DFT results

Task: estimate the DFT-r2SCAN result for WTiSi2 (Pmn21).
Answer: density of states within about 0.2 eV of the Fermi level 0.408 states/eV per atom

Task: estimate the DFT-r2SCAN result for neutral $\mathrm{V_{Ti}}$ in Al$_{6}$MoTi (P4/mmm, #123) (calculated in a cell of 32 atoms).
Answer: density of states within about 0.4 eV of the Fermi level 0.340 states/eV per atom

Q: What does DFT-PBEsol give for $\mathrm{Ti_{In}}$ in As$_{3}$Ga$_{2}$In$_{2}$P (Amm2, #38) (1/8 substitution)?
A: The substitution energy is 0.2 eV.

Task: estimate the MS1 result for the (110) surface plane of ordered CaS$_{0.8}$Se$_{0.2}$ (C2/m, #12) (d$_{slab}$ = 7.6 Å).
Answer: ionization potential 4.7 eV

Q: What does DFT-r2SCAN give for $\mathrm{Co_{Cu}}$ in Cu$_{6}$GaO$_{8}$ (I4/mmm, #139) (1/12 substitution) (remark: doubtful: the cells may be in different spin or electronic states, so their differences needn't come from the stated change)?
A: The change in volume per atom is 0.136 %.

Task: estimate the DFT (LDA) result for BeCr$_{4}$Ru$_{8}$Sn$_{3}$ (Pm$\bar{3}$m, #221) (remark: not the ground state).
Answer: formation energy 0.0 eV per atom

Q: What does DFT (LDA) give for CaMg$_{5}$Sc$_{4}$ (P4/mmm, #123)?
A: The density of states within about 0.4 eV of the Fermi level is 1.101 states/eV per atom.

Q: What does DFT-PBEsol give for $\mathrm{Ir_{Co}}$ in CoRu$_{3}$Si$_{4}$Y$_{2}$ (P$\bar{4}$m2, #115) (1/4 substitution)?
A: The density of states within about 0.4 eV of the Fermi level is 0.489 states/eV per atom.

Q: What does r2SCAN+rVV10+SOC give for a sheet of UO2F2 (R-3m) (1 layer)?
A: The ionization potential is 9.1 eV.

Task: estimate the OFR2 result for neutral $\mathrm{V_{Au}}$ (next to 8 Au and 4 Pd) in Au$_{6}$CuPd (P4/mmm, #123) (32-atom cell, chemical potentials of the pure elements) (remark: doubtful: it includes the strain energy of another functional's geometry).
Answer: formation energy 1.1 eV

Task: estimate the rVV10 result for MoNb$_{2}$S$_{5}$Se (Cm, #8).
Answer: theoretical band gap 0.0 eV

Task: estimate the DFT-r2SCAN result for Mg2PbF6 (P-31m).
Answer: theoretical smallest direct gap 5.854 eV